Calculated properties

CaIr₂O₆ (Pnma, orthorhombic) | r2SCAN | 5d-projected electron count per Ir site in the occupied bands: 6.4 | centroid of the occupied Ir 5d PDOS (EF = 0): -4.39 eV | 2p-projected electron count per O site in the occupied bands: 4.9 | centroid of the occupied O 2p PDOS (EF = 0): -4.30 eV